Calculated properties

1. tetragonal Bi2MgO4 (P42/mbc): r2SCAN+rVV10 mean atomic volume 15.8 Å3/atom
2. La3Bi5O8I8 (Cmm2), Pb on Bi's site: r2SCAN+rVV10, against HSE06's band edges acceptor transition level of the dopant relative to the valence-band maximum 0.43 eV, deepest defect transition level, from the nearer of the VBM and CBM 0.43 eV
3. rhombohedral ZnPdF6 (R-3): HSE06 theoretical minimum direct band gap 3.92 eV, theoretical E_g (with SOC) 3.93 eV
4. monoclinic NiSnF8 (C2/m): r2SCAN+rVV10 density 4.62 g/cm^3, E_compound − E_competing phases 44 meV atom⁻¹, cohesive energy of the solid 3.64 eV per atom